DFT results

Compound & Symmetry & System & Theory & V_zz(Ga) [10²¹ V/m²] & Asymmetry parameter of the electric field gradient at the gallium site & Ga-69 QCC [MHz] & Zero-field NQR transition frequency of Ga-69 [MHz] \\
\hline
orthorhombic Sm2Co2Ga & Immm, no. 71 & element: Ga & r²SCAN & 5.78 & 0.56 & 23.88 & 12.55 \\